Cd6S2Se3Te (P31m)
functional: HSE
lattice constant a: 7.505 Å
lattice constant c: 7.063 Å
density: 5.317 g/cm³
mean distance to the nearest neighbour: 2.615 Å
shortest distance between two atoms: 2.559 Å

Ag₃Sr₇ (P6₃mc, #186)
functional: vdW-DF-C09
density of states within about 0.4 eV of the Fermi level: 0.772 states/eV per atom

Sn2SbSe4 (Fdd2), (100) surface, 3.5 Å film
functional: HSE
theoretical band gap: 0.0 eV

full-Heusler GeRu₂Ti
functional: HSE
remark: doubtful: it includes the strain energy of another functional's geometry
formation energy: -1.0 eV/atom

Hf6GaBi2 (P-62m), neutral Hf-on-Bi antisite, 27-atom cell
functional: r2SCAN+SOC
density of states within about 0.4 eV of the Fermi level: 0.564 states/eV per atom

AlCr₂Mn₃ (P4/mmm, #123), (110) surface plane, 7.9 Å thick
functional: GGA-PBEsol
remark: doubtful
mean distance to the nearest neighbour: 2.362 Å
distance between the film's outermost nuclei: 6.552 Å
shortest distance between two atoms: 2.288 Å

β-Ga2O3 (C2/m), Ni substituting for Ga (6-fold site), 8.33% Ni
functional: GGA-PBEsol
remark: doubtful
theoretical widest gap near the Fermi level: 0.451 eV
experimental value: undoped Ga2O3 (C2/m): band gap = 4.9 eV (bulk)

InGa3Al2N6 (P3m1)
functional: r²SCAN
lattice constant a: 3.214 Å
lattice constant c: 15.76 Å

AgBa₂O₃ (Immm, #71), O-site C (CO) (next to 2 Ag), 1 in every 15 substituted
functional: MACE-MPA-0 (machine-learned potential)
substitution energy: 6.0 eV

NbPtSi (Pnma)
functional: OFR2
density of states within about 0.4 eV of the Fermi level: 0.560 states/eV per atom

magnesium sulphide (MgS) (P4₂/mnm, #136), (001) surface plane, 10.2 Å thick
functional: LDA
surface energy: 0.8 J/m2

K2NiF4-type C2S (I4/mmm, #139), (100) surface plane, 8.9 Å thick
functional: LDA
remark: doubtful: it includes the strain energy of another functional's geometry
surface energy: 1.6 J/m2

AlLa₂O₆Sc (P2₁/c, #14)
functional: r2SCAN+rVV10
theoretical widest gap near the Fermi level: 4.835 eV
theoretical gap between filled and empty levels: 4.835 eV

AuBa₂Sb (P4/mmm, #123), Ba-site Sr (SrBa), 25% Sr-doped
functional: r²SCAN
lattice constant a: 5.756 Å
lattice constant c: 4.143 Å
mean distance from the doped site to its 8 nearest neighbours: 3.546 Å
change in volume per atom: -3.174 %

CoCuSnBi (P3m1), neutral Cu vacancy, 36-atom cell
functional: r2SCAN+SOC
density of states within about 0.4 eV of the Fermi level: 0.636 states/eV per atom

Al₆Co₅Fe (Cmmm, #65), (010) surface plane, 6.0 Å thick
functional: PBEsol+SOC
net magnetic moment: 0.3 μB/atom